{"compound": "amorphous InGaZnO4 of low density (4.75 g/cm³)", "system": "Ga atom (bonded to 5 O; to 4 O without the defect; 3.38 Å from the defect) at interstitial H (charge -1; as H on metal; nearest metals In at 1.7 Å, Zn at 3.2 Å, Ga at 3.4 Å, Ga at 3.7 Å and Zn at 3.8 Å)", "method": "LAK on r2SCAN geometries", "remark": "such values missed their lab check; a learned potential made the glass; usually not the lowest form at this charge", "gallium-71 quadrupolar coupling C_Q [MHz]": 30.2}